Simulation summary

otherwise H-covered Si(001)-2×1 with unrebonded SB steps, reaction SiH3CH3(g) → SiH2CH3* + H* (dissociative adsorption) at two neighbouring atoms of a step's edge (bare Si and bare Si), 4.73 nm² cell / r2SCAN+rVV10 / bond distance of the new Si-Si bond in the product state 2.35 Å / H-Si internuclear distance across the new bond in the optimized product structure 1.50 Å